| compound | space group | system | method | remark | harmonic wavenumber ν̃ [cm⁻¹] |
|---|---|---|---|---|---|
| alpha-quartz SiO2 | P3221 | C on O's site next to C on Si's site, charge +2, C1 symmetry, local vibrational mode: the highest of 4 | RPBE at r2SCAN's lattice | its lab check passed, but had no case like this | 1571 |